compound; system; functional; remark; result
Te in place of Si at the interface of NiSi2(001) on Si(001); 1.69×10¹⁴ per cm²; HSE; "a lone dopant may differ; an idealized interface; the same calculation in r2SCAN failed its lab check"; "energy with respect to the main interfacial site when replacing Si in the silicon interior 0.13 eV; E(Si site, 3rd atomic layer of Si) − E(main interface site) 0.13 eV; E(Si site, 2nd atomic layer of Si) − E(main interface site) 0.05 eV; interface Si-site substitution energy relative to the main interface site 0.00 eV; energy for Si-site substitution in the NiSi2 interior with respect to the main interfacial site 1.15 eV"
S in place of Si at the interface of SiO2 on Si(111), abrupt model; 1.95×10¹⁴ per cm²; r²SCAN; "another sort of site lies lower; energies inside the oxide are probably several eV too high; a lone dopant may differ; an idealized interface; this method failed its lab check"; "energy for O-site substitution in the SiO2 interior with respect to the main interfacial site -0.98 eV; energy for Si-site substitution in the SiO2 interior with respect to the main interfacial site 8.26 eV"
Zr_Pt substitutional defect at the interface between PtSi(001) and Si(001); 0.84×10¹⁴/cm²; HSE; "an idealized interface; the same calculation in r2SCAN failed its lab check"; "relative energy for Pt-site substitution in the fourth PtSi atomic layer (main interface site = 0) 0.00 eV; energy for Pt-site substitution in the PtSi interior with respect to the main interfacial site 1.62 eV"
aluminum atom replacing silicon at the interface between Ti(0001) and the 4H-SiC(0001) substrate; 3.05×10¹⁴/cm²; HSE; "a lone dopant may differ; an idealized interface; the same calculation in r2SCAN failed its lab check on Si and Ge"; "energy difference between the impurity substituting for Si in the 4H-SiC bulk region and the impurity at the main interface site (bulk minus interface) 1.22 eV; ΔE for Si-site substitution in atomic layer 3 of 4H-SiC, relative to the main interface site 0.00 eV"